Simulation summary

rev-vdW-DF2//r²SCAN+rVV10 run on amorphous SiO2 with 1.4 free OH per nm², etch step (*O)SiF3 + HF(g) + NH3(g) → *OH + NH3(g) + SiF4(g) (HF breaking the last Si-O back bond, with NH3 as the proton's relay; once the site has reacted with 2 HF), at the Si that starts bonded to F at 1.56, F at 1.57, F at 1.58 and O at 1.59 Å, whose 1.59 Å bond breaks, 1.45 nm² cell (remark: r2SCAN+rVV10 missed its lab check on barriers; a barrierless path may exist; a higher saddle may lie on the way; one patch of a glass that a learned potential made; one site of one small amorphous model; the product is barely a minimum; the saddle covers only a later part of the step; the saddle covers only part of the step; the surface is metastable, as it has a lower form) finished: energy barrier for the back reaction from the adsorbed product complex = 0.02 eV